Simulation summary

When IrRu₂NiGe₂ [P4̄m2] is calculated with MACE-MPA-0 (machine-learned potential), the mean atomic volume is 14.1 Å3/atom.

We ran GGA-PBE on the neutral boron interstitial in FeB-type titanium monosilicide [Pnma] (32-atom simulation cell, Si-rich chemical potentials) and found that its energy of formation is 1.37 eV.